With r²SCAN, we obtain for Cd on Ce's site in ceria (CeO2) (Fm-3m) (remark: this charge state isn't settled) a local moment on the Cd atom (charge +3, in its PAW sphere) of 0.05 μB and a local moment on the Cd atom (charge +1, in its PAW sphere) of 0.00 μB.